- atomic O on the (111) facet of Ir precovered with 2.5 N,N′-dimethylacetamidinate ligands per square nanometre, 1.61 nm² cell, Me-amd: N,N'-dimethylacetamidinate: optB88-vdW//rev-vdW-DF2 (remark: the same calculation in rev-vdW-DF2 missed its lab check on clean surfaces; the clean surface's cell may differ in width) change in adsorption energy relative to the clean surface (positive = weaker binding) -0.05 eV